Computed values

1. galena (PbS), Rh(Pb): HSE06 hybrid DFT distance from the Rh atom to its nearest neighbour, S (charge +1) 2.43 Å, displacement of the Rh atom from the lattice site (charge +1) 0.01 Å, distance from the Rh atom to its nearest neighbour, S (charge 0) 2.47 Å, displacement of the Rh atom from the lattice site (charge 0) 0.03 Å, distance from the Rh atom to its nearest neighbour, S (charge -2) 2.32 Å, displacement of the Rh atom from the lattice site (charge -2) 1.49 Å